Calculated properties

At the r²SCAN+rVV10 level, anatase TiO2 with 1 Zn for Ti and 2 Sb for Ti in 16 formula units (lowest arrangement found, stress-free, space group C2) (remark: not checked against measurements) shows an average Sb bond length of 1.964 angstrom, an effective number of neighbours coordinating antimony of 6, an average Ti bond length of 1.947 angstrom, an effective number of neighbours coordinating titanium of 5.9, an average Zn bond length of 2.060 angstrom and an effective number of neighbours coordinating zinc of 5.8.